Crystal & System & Theory & Remark & Result \\
\hline
clean Si(001)-2x1, one Ge in the nearest non-bonded like site of the top layer & reaction SiH4(g) → SiH3* + H* (dissociative adsorption) at the two atoms of one dimer (bare Si and bare Si), 2.36 nm² supercell & RPBE//r²SCAN+rVV10 & r2SCAN+rVV10 missed its lab check on barriers & surface reaction barrier from the adsorbed reactant, E$_{act}$ 0.17 eV; transition-state energy relative to the separated reactants 0.32 eV; barrier for the reverse reaction 1.99 eV; overall barrier height, largest energy difference between any state and a later, higher one 0.32 eV \\
H2 adsorbed on Si-terminated tetragonal MoSi2(112) precovered with 3.2 CH per nm² & supercell area of 1.24 nm² & rev-vdW-DF2 & - & adsorbate net charge from Bader charge analysis -0.01 e; work function shift upon adsorption 0.00 eV; highest unscaled harmonic adsorbate frequency ω$_{max}$ 4248 cm⁻¹ \\
one Sb atom on a free-standing 1H-WS$_2$ sheet missing one complete WS_6 trigonal prism & - & rev-vdW-DF2 on r²SCAN+rVV10 geometries & the same calculation in r2SCAN+rVV10 missed its lab check; the empty opening is metastable & binding energy at the most stable site, relative to the free atom (positive = bound) 7.26 eV; energy at the most stable site relative to an adatom on the pristine sheet -6.97 eV \\
bilayer of α-In2Se3-type In2S3 (fourfold side up) on α-In2Se3-type In2S3 (fourfold side down) midway between AbBcA BaCcB and AbBcA CbAaC stacking & stacking written from the bottom layer up, anion sites capitalized & rev-vdW-DF2 & not checked against measurements; a layer's own planes slip at some shifts, so it may keep its form only by symmetry; sensitive to the choice of valence shells & total energy relative to the AbBcA BaCcB stacking 22.35 meV per unit cell; vertical distance between the nearest atomic planes of adjacent layers 3.041 Å \\
tetragonal (P42/nmc) Hf0.5Zr0.5O2 with Sc on 6.25% of the cation sites and compensating vacancies on 1.56% of the O sites & clamped to the polar phase's (111) plane at -1% biaxial strain, in its own lowest orientation, one quasi-random Hf15Zr15Sc2O63 cell & r²SCAN & the same calculation in r2SCAN+rVV10 missed its lab check; the tetragonal cell is distorted, and is tetragonal only on average & ε$_r$^S (static, mean) 50.9; out-of-plane static permittivity at fixed strain, fourfold axis about 55° from the film normal 65.8; lowest eigenvalue of the clamped static dielectric tensor 19.6; middle principal static relative permittivity at fixed strain 48.8; largest principal static dielectric constant at fixed strain 84.5 \\
breaking of the Si–C bond in SiF$_3$-CH(SiH$_3$)$_2$ (model cluster for SiC or SiCO) by aqueous HF & 1 M etchant, 3 more waters treated explicitly, associative channel & r²SCAN-D4/SMD//B3LYP-D4 & this method missed its lab check & Gibbs free energy barrier at 25 °C (largest rise from the reactants or any preceding minimum) 135.8 kJ mol⁻¹; decadic logarithm of the Eyring–Polanyi rate per bond in s⁻¹ at 25 °C with etchant at 1 mol dm⁻³ -11.0 \\
non-crystalline HfO$_2$ carrying 6.7 OH per nm² of surface & O atom (bonded to C, and to 2 Hf of the surface) of intact adsorbed acetone, surface coverage 0.84 nm⁻² & HSE06 ΔSCF on r²SCAN+rVV10 geometries & not checked against measurements; one small patch, and a learned potential made the glass; a bond of the surface opens & core-level O 1s binding-energy shift (relative to O bonded to C in gaseous acetone) -1.99 eV \\
zinc blende GaN with Sc on 12.5% of the cation sites & stress-free, one quasi-random Ga42Sc6N48 cell & LDA & the same calculation in HSE06 missed its lab check & calculated E$_g$ (counting any defect levels) 2.32 eV \\